DFT results

formula  space group  case  method  remark  [E(slab + n H) − E(slab) − (n/2) E(H2)]/n without ZPE [eV]
Mo  Im-3m  free-standing 1.18 nm thick (111) film, 13 atomic layers, with 5.8 H atoms/nm² adsorbed in an ordered layer on the top face  r²SCAN  not checked against measurements  -0.68
MoP  P-6m2  substrate-free layer, 0.65 nm thick, parallel to the (11-20) plane, 4 layers of atoms, upper face decorated with ordered hydrogen adatoms at an areal density of 5.6 nm⁻²  PBEsol on rescaled r2SCAN geometries  not checked against measurements  -0.69